Calculated properties

ordered Si0.5Ge0.5 (space group R3m, rhombohedral); Tersoff (force field); ΔE vs. P4322 order 0.362 meV atom⁻¹